{"compound": "BaAu2Ge2", "space_group": "I4/mmm", "method": "PET-OMat-S (machine-learned potential)", "energy of formation [eV/atom]": -0.51}
{"compound": "ZrMnCoGe", "space_group": "F-43m", "system": "(001)-plane biaxial strain: -1.5%", "method": "B3LYP+SOC", "volume [Å³/atom]": 13.7}
{"compound": "SrSnTe2", "space_group": "Cm", "method": "AFQMC", "cohesive energy [eV/atom]": 3.574}
{"compound": "Cs2MoF5", "space_group": "P4/mmm", "system": "+0.75% biaxial strain in the (001) plane", "method": "PBEsol", "remark": "not the ground state", "volume [Å³/atom]": 22.7}
{"compound": "K3InNb2O8", "space_group": "P-3m1", "method": "r2SCAN+D3(BJ)-ATM", "remark": "doubtful", "birefringence (extraordinary less ordinary index)": 0.040}
{"compound": "1T-VSe2", "system": "-1% [0001] uniaxial strain", "method": "LDA", "remark": "doubtful", "energy relative to the unstrained cell [meV/atom]": 0.390, "uniaxial stress, positive in tension [GPa]": -0.438}
{"compound": "TiMo3S5Te3", "space_group": "P3m1", "method": "rVV10", "density of states within about 0.4 eV of the Fermi level [states/eV per atom]": 0.314, "shear modulus (Hill average) [GPa]": 24.51, "Young's modulus (Hill average) [GPa]": 62.74, "elastic constant C11 [GPa]": 131.2, "elastic constant C12 [GPa]": 49.13, "elastic constant C13 [GPa]": 14.20}
{"compound": "Sc4PSe3", "space_group": "Pm-3m", "system": "(111)-plane biaxial strain: +2%", "method": "LDA", "energy relative to the unstrained cell [meV/atom]": 7.254, "mean in-plane stress, positive in tension [GPa]": 3.019}
{"compound": "CdZn2Te3", "space_group": "Cm", "method": "r²SCAN", "static permittivity": 10.7}
{"compound": "Ga2AlBAs4", "space_group": "R3m", "method": "PBEsol", "bulk modulus [GPa]": 79}
{"compound": "Mg2ZnO3", "space_group": "I4/mmm", "system": "-2.4% [110] uniaxial strain", "method": "PBE0", "computed band gap [eV]": 4.99}
{"compound": "W3Mo2Ru", "space_group": "P4/mmm", "method": "LDA", "computed band gap [eV]": 0.00}
{"compound": "YScAlN3", "space_group": "C2/m", "method": "SCAN+rVV10", "computed band gap [eV]": 0.77}
{"compound": "ScB4N5", "space_group": "I-4m2", "method": "RPA@r2SCAN", "energy of formation [eV/atom]": -0.93}
{"compound": "Ba2ScAsO6", "space_group": "Fm-3m", "method": "SOGGA", "lowest optical phonon at the zone centre (negative if imaginary) [cm⁻¹]": 132.7}
{"compound": "Ti2Ge5C7", "space_group": "R3m", "method": "r²SCAN", "remark": "without LO-TO splitting", "top optical phonon [cm-1]": 776}